DFT results

Compound  System  Functional  Remark  Result
a free-standing (100) film of 4 cation layers cut from polar orthorhombic (Pca21) HfO2  polar axis c, in-plane lattice relaxed, with areas as cut, bare  one-shot HSE06 on r2SCAN+rVV10 orbitals and geometries  not checked against measurements; the film left that phase as it relaxed, and what it became depends on the search  slab energy in excess of the bulk crystal divided by the total area of both surfaces 0.984 J m-2; relative energy ΔE referenced to monoclinic P21/c bulk 459.6 meV per cation
a free-standing (001) film of 6 cation layers cut from polar orthorhombic (Pca21) ZrO2  polar axis c, with 2 × (O replaced by NH) on each face per 27 Å² cell, faces named by its polarization as cut  r2SCAN+rVV10  not checked against measurements; the film left that phase as it relaxed, and what it became depends on the search  excess energy normalised to surface area, averaged over both sides, taking the crystal and free NH3 and H2O at 0 K as zero 3.120 J m-2; energy with respect to the bulk monoclinic (P21/c) phase and isolated NH3 and H2O molecules at 0 K 901.1 meV per cation
free-standing Hf0.5Zr0.5O2 slab (parent phase: antipolar orthorhombic Pbca, orientation: (011), cation layers: 3)  indexed on a 10.0 × 5.2 × 5.1 Å cell, Hf and Zr in alternate planes, bare  one-shot HSE06 on r2SCAN+rVV10 orbitals and geometries  not checked against measurements; the film left that phase as it relaxed, and what it became depends on the search  slab energy in excess of the bulk crystal divided by the total area of both surfaces 1.331 J m-2; relative energy ΔE referenced to monoclinic P21/c bulk 1065.5 meV per cation